First-principles data

We ran RPA+ on HSE06's orbitals on Sb migration by the interstitial mechanism in Si (diamond-cubic, charge +1) (remark: In r2SCAN a form with the displaced host atom further from the guest, or the host further rearranged, lies up to 0.3 eV below the lowest compact form) and found that its migration barrier (in all three dimensions) is 0.78 eV.
When diffusion of Ni-site Ga via Ni vacancies in NiSi (nickel monosilicide) in Pnma, no. 62 (orthorhombic) is calculated with r2SCAN meta-GGA, the migration barrier (along [0 1 0]) is 2.25 eV, the top of the highest hop in which the guest moves is 1.15 eV and the upper bound on the migration barrier (in all three dimensions) is 2.43 eV.
We ran CCSD(T) embedded in RPA+ on N interstitial migration in GeO₂ (germanium dioxide) (rutile, q = +1) (remark: this method missed its lab check) and found that its migration barrier (in all three dimensions) is 0.92 eV.
We ran HSE06 hybrid DFT on As migration by the interstitial mechanism in CdTe in F-43m (zinc-blende, charge -1) and found that its migration barrier (in all three dimensions) is 0.60 eV.
When Co interstitial migration in HfO₂ (hafnium oxide) (monoclinic, q = 0, unpaired electrons: 1) is calculated with HSE06 hybrid DFT (remark: this method missed its lab check), the migration barrier (within the (1 0 0) plane) is 2.19 eV.
We ran HSE06 hybrid DFT on Cr interstitial migration in ZnSe (zinc selenide) (zinc-blende, q = +1, unpaired electrons: 5) (remark: this method missed its lab check) and found that its migration barrier (in all three dimensions) is 0.42 eV.
We ran HSE06 hybrid DFT on B migration by the vacancy mechanism in AlAs in F-43m (zinc-blende, on Al's site, paired with a vacancy of Al, charge -3) (remark: The lowest form's or the saddle's largest moves, in the smaller cell and then in HSE06, add up to over 0.8 Å, so HSE06's value is less sure) and found that its migration barrier (in all three dimensions) is 2.90 eV and its top of the highest hop in which the guest moves is 2.90 eV.
We ran CCSD(T) embedded in RPA+ on Co interstitial migration in SrTiO₃ (strontium titanate) (tetragonal, q = +2, unpaired electrons: 1) (remark: The search reached its limit of time before it had tried every likely hop, so a lower path is likelier than usual; If the spin changes on the way, to 3 unpaired electrons, the barrier in r2SCAN could be as low as 1.56 eV; If the spin changes on the way, to 3 unpaired electrons, the barrier in HSE06 could be as low as 1.48 eV; this method missed its lab check) and found that its migration barrier (in all three dimensions) is 2.00 eV.
When Sn interstitial migration in InP (indium phosphide) in F-43m, no. 216 (zinc-blende, q = +2) is calculated with r2SCAN meta-GGA, the migration barrier (in all three dimensions) is 0.94 eV.
We ran r²SCAN+rVV10 on a learned potential's paths on S interstitial migration in CdGaSbS in R3m, no. 160 (path: the easiest) and found that its migration barrier is 0.47 eV.
We ran r²SCAN on a learned potential's paths on N interstitial migration in Zr₂TiN in Immm, no. 71 (path: the easiest) and found that its migration barrier is 1.75 eV.
We ran r²SCAN on a learned potential's paths on V_O migration in In₆WO₁₂ in R-3, no. 148 (ion charge: -2, path: the easiest) and found that its migration barrier is 0.98 eV.
When Mg interstitial migration in SiC (silicon carbide) (3C, q = +2) is calculated with RPA+ on r²SCAN's orbitals (remark: this method missed its lab check), the migration barrier (in all three dimensions) is 2.65 eV.
We ran r2SCAN meta-GGA on C interstitial migration in TaN (tantalum nitride) in P-6m2, no. 187 (WC-type) and found that its migration barrier (in all three dimensions) is 2.67 eV.
When C interstitial migration in GaSb (gallium antimonide) in F-43m, no. 216 (zinc-blende, q = 0) is calculated with r2SCAN meta-GGA, the migration barrier (in all three dimensions) is 0.38 eV.
We ran r2SCAN meta-GGA on Cl interstitial migration in ZnS (zinc sulfide) in F-43m, no. 216 (zinc-blende, q = -1) and found that its migration barrier (in all three dimensions) is 0.44 eV.
When Cl interstitial migration in WS₂ (tungsten disulfide) (bulk 2H, q = -1) is calculated with RPA+ on r²SCAN's orbitals (remark: r2SCAN's barrier changed by -0.32 eV from the smaller supercell to the larger, so it may not be converged in the cell's size; r2SCAN's gap at that k-point is only 0.49 eV in one structure, and the RPA is unsure at small gaps; this method missed its lab check), the migration barrier (within the (0 0 1) plane) is 1.49 eV.
We ran r2SCAN meta-GGA on diffusion of Ir-site Zn via Ir vacancies in Ir (iridium) in Fm-3m, no. 225 (fcc) and found that its migration barrier (in all three dimensions) is 2.43 eV, its top of the highest hop in which the guest moves is 0.54 eV, its activation energy of diffusion is 4.04 eV, its vacancy formation energy is 1.58 eV and its solute-vacancy binding energy (positive if they attract) is -0.03 eV.
When V_Y migration in Y₂O₃ (yttrium oxide) (bixbyite, q = -3) is calculated with r2SCAN meta-GGA (remark: not checked against measurements), the migration barrier (one hop, over the second shortest distance, 3.53 Å) is 2.86 eV.
We ran HSE06 on a learned potential's paths on Ag migration by the vacancy mechanism in Ag3(NO3)2(N3) in Cmc21 (charge: 1, path: the easiest) and found that its migration barrier is 0.29 eV.
We ran r²SCAN on a learned potential's paths on Cd interstitial migration in HgCd₂O₃ in R-3m, no. 166 (ion charge: 2, path: the easiest) and found that its migration barrier is 0.36 eV.
When Br interstitial migration in WSe₂ (tungsten diselenide) in P6₃/mmc, no. 194 (bulk 2H, q = -1) is calculated with r2SCAN meta-GGA (remark: r2SCAN's barrier changed by -0.36 eV from the smaller supercell to the larger, so it may not be converged in the cell's size), the migration barrier (within the (0 0 1) plane) is 1.54 eV.
We ran HSE06 hybrid DFT on diffusion of Ga-site Ca via Ga vacancies in GaN (gallium nitride) in P6₃mc, no. 186 (wurtzite, q = -4) (remark: The guest and the vacancy have formal charges of one sign, so they may repel, and be kept together only by the definition) and found that its migration barrier (within the (0 0 1) plane) is 2.31 eV and its top of the highest hop in which the guest moves is 0.65 eV.
We ran r2SCAN meta-GGA on C migration by the interstitial mechanism in Ga2O3 in C2/m (β-phase, charge +4) and found that its migration barrier (along [0 1 0]) is 1.43 eV, its upper bound on the migration barrier (within the (0 0 1) plane) is 1.91 eV and its upper bound on the migration barrier (in all three dimensions) is 2.13 eV.
We ran r2SCAN meta-GGA on diffusion of La-site Ca via La vacancies in La₂O₃ (lanthanum oxide) in P-3m1, no. 164 (hexagonal, q = -4) (remark: The guest and the vacancy have formal charges of one sign, so they may repel, and be kept together only by the definition) and found that its migration barrier (within the (0 0 1) plane) is 1.61 eV, its top of the highest hop in which the guest moves is 1.61 eV and its upper bound on the migration barrier (in all three dimensions) is 1.68 eV.
We ran CCSD(T) embedded in RPA+ on Ni interstitial migration in MgO (magnesium oxide) (rock-salt, q = +2, unpaired electrons: 2) (remark: this method missed its lab check) and found that its migration barrier (in all three dimensions) is 0.35 eV.
We ran HSE06 hybrid DFT on diffusion of Al-site Mg via Al vacancies in Al₂O₃ (alumina) (θ-phase, q = -4) (remark: this method missed its lab check) and found that its migration barrier (along [0 1 0]) is 2.59 eV.
We ran HSE06 hybrid DFT on In migration by the interstitial mechanism in BeO in P63mc (wurtzite, charge +3) (remark: In r2SCAN a form with the displaced host atom further from the guest, or the host further rearranged, lies up to 0.2 eV below the lowest compact form) and found that its migration barrier (within the (0 0 1) plane) is 2.39 eV.
When C interstitial migration in AlN (aluminum nitride) in P6₃mc, no. 186 (wurtzite, q = -2) is calculated with r2SCAN meta-GGA (remark: In r2SCAN a form with the displaced host atom further from the guest, or the host further rearranged, lies up to 0.1 eV below the lowest compact form), the migration barrier (in all three dimensions) is 1.75 eV.
When W interstitial migration in ZnTe (zinc telluride) in F-43m, no. 216 (zinc-blende, q = 0, unpaired electrons: 4) is calculated with HSE06 hybrid DFT (remark: The search reached its limit of time before it had tried every likely hop, so a lower path is likelier than usual), the migration barrier (in all three dimensions) is 0.85 eV.
We ran r²SCAN on a learned potential's paths on V_O migration in Hf₇ZrO₁₆ in P1, no. 1 (ion charge: -2, path: the easiest) and found that its migration barrier is 0.66 eV.
When Cu interstitial migration in ZnO (zinc oxide) (wurtzite, q = +1) is calculated with RPA+ on r²SCAN's orbitals (remark: this method missed its lab check), the migration barrier (within the (0 0 1) plane) is 0.38 eV.